r2SCAN meta-GGA predicts that a regular As-As bond with added H near the interface of Al2O3 on As-terminated GaAs(001) (1.0 Å into the GaAs from interface 1, the upper As-terminated (001) face of GaAs against Al2O3) (remark: one site in one model; includes a wider rearrangement of the stack; not checked against measurements) has an energy cost of removing the bound H as a free atom with the Fermi energy at the valence band edge E_v of GaAs of 1.73 eV. HISS gives H-containing Pt_Si complex near the SiO2/Si(001) interface (model no. 3) (located in Si, interface 1 at a distance of 3.4 Å) (remark: one site in one model; the passivant doesn't stay bonded at the defect; not checked against measurements) an E_bind of H (isolated-atom reference, positive = stable against loss of the atom), same charge 0 with and without the atom of 2.25 eV. HSE06 hybrid DFT gives Pt on Si's site with added H near the interface of Si3N4 on Si(001) (3.9 Å into the Si from interface 1) (remark: one site in one model; not checked against measurements) an E_bind of H (isolated-atom reference, positive = stable against loss of the atom), same charge +1 with and without the atom of 2.27 eV, an E_bind of H (isolated-atom reference, positive = stable against loss of the atom), same charge 0 with and without the atom of 2.05 eV, an E_bind of H (isolated-atom reference, positive = stable against loss of the atom), same charge -1 with and without the atom of 2.43 eV, an E_bind of H (isolated-atom reference, positive = stable against loss of the atom), same charge -2 with and without the atom of 2.46 eV, a binding energy E_b with respect to a free H atom (E_F at the Si VBM, E_b > 0 if bound) of 2.27 eV and a dissociation energy to release a free H atom with the Fermi level at midgap of Si (positive if bound) of 2.08 eV. HISS gives O vacancy with added H near the amorphous HfO2/amorphous SiO2 interface (model 2) (z = 0.3 Å into amorphous HfO2, with z = 0 at interface 1) (remark: one site in one model; a lower structure may be missing; the passivant doesn't stay bonded at the defect; an unsure charge correction; not checked against measurements) an E_bind of H (isolated-atom reference, positive = stable against loss of the atom), E_F at the amorphous HfO2 VBM of 5.66 eV and an E_b(H) at E_F = midgap of a-HfO2 (vs. free H atom, E_b > 0 means bound) of 2.48 eV.